formula; symmetry; case; functional; remark; formation energy [eV per atom]
Ti4Zn2ON; C2/m; 2/2 SL; DFT (PBEsol); -; -1.3
Hf4Os2Al3In3; P-6m2; 1/1 SL; r²SCAN+SOC; -; -0.3
CuHg2GaSe2S2; Cm; 2 + 2 superlattice; SevenNet-0 (machine-learned potential); -; -0.3
Ba8PbGeP2; P4/mmm; 2/2 SL; r²SCAN+SOC; doubtful: it includes the strain energy of another functional's geometry; -0.8